First-principles data

Q: What does r²SCAN-D4//ωB97X-D3(BJ) give for the gas-phase protolysis TiH2I2 + H2 → TiH3I + HI (remark: the same calculation in ωB97M-V missed its lab check on transition metals' reaction enthalpies)?
A: The enthalpy of reaction at 298 K is 197.3 kJ/mol.

Task: estimate the ωB97M-V//ωB97X-D3(BJ) result for the ligand-exchange pathway from InF₃ + In(CH₃)₃ to In(CH₃)F₂ + In(CH₃)₂F in the gas phase (remark: not checked against measurements).
Answer: enthalpy of reaction at 298 K -86.1 kJ/mol, Gibbs free energy change for the reaction at 100 °C and 1 bar -88.4 kJ/mol, Gibbs free energy change for the reaction at 200 °C and 1 bar -88.9 kJ/mol, Gibbs free energy change for the reaction at 300 °C and 1 bar -89.4 kJ/mol and Gibbs free energy change for the reaction at 400 °C and 1 bar -89.9 kJ/mol

Q: What does r²SCAN+rVV10 give for polar Pca2₁ HfO₂ containing La on 6.25% of cation sites together with compensating O-site vacancies on 1.56% of O sites ((111) film at 0% biaxial strain, one quasi-random Hf30La2O63 cell, uniform polarization reversal with the polar and spacer layers swapping roles) (remark: not checked against measurements)?
A: The ΔE(reversed − initial), same dopant site occupancy is 30.6 meV per formula unit, the spontaneous polarisation along c, taken as half the switched charge is 47.2 μC/cm2 and the OOP spontaneous polarization is 27.5 μC/cm2.

Q: What does DFT-r2SCAN give for a vacancy–O defect pair (V_Sc–Oᵢ) in ScSi (scandium monosilicide) (No. 63) (in a hole beside the vacant site) (remark: another form may be the real one)?
A: The defect relaxation volume (192-site supercell) is 6.5 Å^3, the separation between the defect atom and its nearest Si neighbour is 1.80 angstrom, the d(O–vac) is 2.90 angstrom and the Bader charge of the O defect atom is -1.55 e.

Task: estimate the DFT-HSE06 result for interstitial O near SiO₂ on polar GaN faces (0.8 Å into the amorphous SiO2 from interface 1, the Ga face, (0001), of GaN against SiO2, bonded to 2 Ga + 1 Si at charge +1, bonded to 1 Ga + 1 Si at charge -2) (remark: one site in one model; a metastable level; the defect moves or rebonds away from this site; this method missed its lab check).
Answer: ε(-1/-2) − E_VBM, a-SiO₂ 2.96 eV and E_CBM(a-SiO₂) − ε(-1/-2) 4.51 eV

Q: What does PBEsol ΔSCF on r²SCAN+rVV10 geometries give for an O atom (in C5CrO5; bonded to C; 2.7 Å above the adsorbate-free surface's top heavy atom; one of 4 alike) of the adsorbed product of the step Cr(CO)6 → Cr(CO)5* + CO on hydroxylated α-Al2O3(0001), with 15.3 bridging OH per nm² (coverage 0.73 per nm²) (remark: not checked against measurements; the product may have lower forms)?
A: The O 1s core-level shift (CLS) from the line of O bound to C in gas-phase Cr(CO)₆ is -2.14 eV.

Task: estimate the ωB97M-V//ωB97X-D3(BJ) result for Ta(CH₃)₃Cl₂ + N₂H₄ → Ta(NH₂NH)(CH₃)₃Cl + HCl (gas-phase protonolysis) (remark: this method missed its lab check on activation energies; one step's saddle wasn't found in DFT).
Answer: enthalpy change at 298 K from the separated reactants to the singlet activated complex of step 2 of 2 -3.2 kJ/mol

Task: estimate the DD-r²SCAN result for La incorporated on the Hf sublattice (LaHf) in zircon-type hafnium silicate (net spin 1 μB at charge 0 and 0 μB at charge -1).
Answer: mass-weighted lattice relaxation ΔQ between the 0 and -1 charge states 3.82 amu^½ Å and max. atomic displacement, 0/-1 0.41 angstrom